formula & space group & case & functional & remark & result \\
\hline
α-Al2O3 & R-3c & C on O's site next to Mg on Al's site, in its lowest form at each charge & DD-r2SCAN & not checked against measurements & relaxation volume in charge state 0 9.2 Å^3 \\
monoclinic HfO$_2$ & P2$_1$/c, monoclinic & $\mathrm{Si_{Hf}}$-$\mathrm{Sn_{Hf}}$ complex, in its lowest form at each charge & DD-r2SCAN & not checked against measurements & relaxation volume in charge state 0 2.5 Å^3; strain derivative of the formation energy in charge state 0 under tensile biaxial strain in the (001) plane 208 meV/%; strain coefficient of the formation energy for uniaxial stress along [100], tension positive, charge state q = 0 42 meV/% \\